Formula & System & Theory & Remark & ¹⁷O NMR quadrupolar coupling parameter C_Q [MHz] \\
\hline
amorphous InGaZnO4 (cooled at 270 K/ps) & O atom (bonded to 1 In, 2 Ga and 1 Zn; 2.51 Å from the defect) at an O vacancy holding two H (charge 0; as two H on metals; the missing O was bonded to 2 In and 2 Zn; nearest metals Zn at 1.8 Å, Zn at 2.0 Å, In at 2.2 Å, Ga at 3.4 Å and Ga at 3.5 Å) & LAK on r²SCAN geometries & such values missed their lab check; a learned potential made the glass; includes a lasting rearrangement of the glass & 2.28 \\